r2SCAN run on H_O in a-InHfO (In:Hf = 5:1), charge +1, H coordinated by 2 In (1.96 Å, 1.98 Å), nearest-neighbour O of H at 2.80 Å (remark: a learned potential made the glass; this method's wavenumbers just missed their lab check) finished: highest harmonic vibrational frequency of H = 1303 cm⁻¹, Bader net charge on hydrogen = -0.50 e
rev-vdW-DF2//r²SCAN+rVV10 run on Si0.5Ge0.5(100)-(2×1) precovered with 1 ML H (one per dimer atom), after adsorptive uptake of 0.8 O/nm², reaction O(g) → O(surface), surface area of 1.23 nm² per cell (remark: r2SCAN+rVV10 missed its lab check on metals; a rebuilt layer, which a real surface needn't reach; one random arrangement of the alloy) finished: mean ΔE_rxn from zero up to this coverage = -6.53 eV